Within r2SCAN+rVV10, Au₂Sn₃ (space group Pnma) is found to have a calculated band gap of 0.00 eV.

Within evGW0, SiSe (space group Cmc21) is found to have a calculated band gap of 1.69 eV.

ZnBeO₂ (space group I4̄2d) was studied in DD-r2SCANH with spin-orbit coupling, where its calculated band gap equals 6.04 eV.

antimony triselenide (space group R3̄m) was studied in HSE06+D3, where its calculated band gap equals 0.00 eV. In the lab, Sb2Se3 (orthorhombic, Pnma) shows a band gap of 1.2 eV (0 K, approximate).

Within HSE06, SrCdSiSe₄ (space group Ama2) is found to have a calculated band gap of 3.05 eV.

Within HSE06, Bi₂SbTe₂S (space group P3̄m1) is found to have a calculated band gap of 0.00 eV.

Within r2SCAN, ordered Fe₇Ga₀.₅Al₀.₅ (space group Cmmm) is found to have a calculated band gap of 0.00 eV.

Within HSE06 with spin-orbit coupling, anti-Ruddlesden–Popper Ca₄Bi₂O is found to have a calculated band gap of 0.86 eV.